[MACE-MPA-0 (machine-learned potential)] TiVSi2 [Pmm2], -1.2% biaxial strain in the (010) plane: energy relative to the unstrained cell = 1.932 meV/atom, mean in-plane stress, positive in tension = -1.875 GPa
[optB86b-vdW] WMoS2Se2 [P-6m2], +3.6% biaxial strain in the (0001) plane: energy relative to the unstrained cell = 35.88 meV/atom, mean in-plane stress, positive in tension = 7.862 GPa
[PBE] ZnTe [F-43m], -1% biaxial strain in the (001) plane: energy relative to the unstrained cell = 1.243 meV/atom, mean in-plane stress, positive in tension = -0.618 GPa
[PET-OMat-S (machine-learned potential)] LiAsF6 [R-3], +3.38% shear strain between [11-20] and [1-100]: energy relative to the unstrained cell = 0.722 meV/atom, shear stress = 0.542 GPa
[LDA] Zn2PCl [P3m1], -3.6% biaxial strain in the (0001) plane: energy relative to the unstrained cell = 29.95 meV/atom, mean in-plane stress, positive in tension = -6.548 GPa
[PET-OMat-S (machine-learned potential)] VNbO4 [Cmmm], +3% biaxial strain in the (010) plane, other dimensions held: energy relative to the unstrained cell = 33.72 meV/atom, mean in-plane stress, positive in tension = 14.37 GPa
[PET-MAD-S 1.6+D3(BJ) (machine-learned potential)] HfZrS4 [P-3m1], -1.2% biaxial strain in the (0001) plane: energy relative to the unstrained cell = 3.248 meV/atom, mean in-plane stress, positive in tension = -1.960 GPa
[Tersoff (force field)] Ge3Si [P3m1], -2.4% uniaxial strain along [1-100]: energy relative to the unstrained cell = 5.773 meV/atom, uniaxial stress, positive in tension = -3.497 GPa
[CHGNet 0.3.0 (machine-learned potential)] Bi2RuFeO6 [R3], +1.6% uniaxial strain along [0001]: energy relative to the unstrained cell = 0.498 meV/atom, uniaxial stress, positive in tension = 0.792 GPa
[MEAM (force field)] MnFe3 [R-3m], +1% biaxial strain in the (11-20) plane: energy relative to the unstrained cell = 2.366 meV/atom, mean in-plane stress, positive in tension = 3.128 GPa
[GFN1-xTB (tight binding)] Si2GeSn [R3m], -3.6% biaxial strain in the (0001) plane, other dimensions held: energy relative to the unstrained cell = 37.76 meV/atom, mean in-plane stress, positive in tension = -7.274 GPa
[Stillinger-Weber (force field)] CdHgZn6S8 [P3m1], +4.5% shear strain between [11-20] and [1-100]: energy relative to the unstrained cell = 4.164 meV/atom, shear stress = 1.386 GPa
[GFN1-xTB (tight binding)] In4PAs2Sb [R3m], -2.25% biaxial strain in the (0001) plane, other dimensions held: energy relative to the unstrained cell = 11.61 meV/atom, mean in-plane stress, positive in tension = -2.991 GPa
[PBEsol] Pb3Ti2SnO9 [P4mm], -1.5% biaxial strain in the (001) plane: energy relative to the unstrained cell = 0.754 meV/atom, mean in-plane stress, positive in tension = -0.651 GPa
[PBEsol] BaB2S4 [Cc], +1.2% biaxial strain in the (100) plane: energy relative to the unstrained cell = 1.324 meV/atom, mean in-plane stress, positive in tension = 0.950 GPa
[PET-OMAD-S (machine-learned potential)] PtAuSn8 [C222], +1.2% biaxial strain in the (010) plane: energy relative to the unstrained cell = 1.989 meV/atom, mean in-plane stress, positive in tension = 1.119 GPa